Calculated properties

- Nb2CN(10-10) surface [No. 164], 10.4 Å film: GGA-PBEsol surface energy σ 2.64 J m-2
- zincblende CdTe, In at the Cd position (In_Cd), 1 in 16: GGA-PBEsol lattice parameter a 6.524 Å, average nearest-neighbor distance at the 4-coordinate dopant site 2.918 Å, lattice volume change on a per-atom basis 1.284 %
- sphalerite ZnSe, neutral Se vacancy (V_Se), 32-atom cell: GGA-PBEsol mean radial displacement of the defect's first coordination shell (positive outward) -0.387 Å, maximum host-atom displacement 0.387 Å
- Cu2AgTaSe4 [No. 111]: GGA-PBE me* 0.97 m_0